Computed values

RuB (P-6m2), Zn substituting for Ru, 12.5% Zn by r²SCAN+D3(BJ) -> DOS within ~0.4 eV of E_F 0.228 states/eV per atom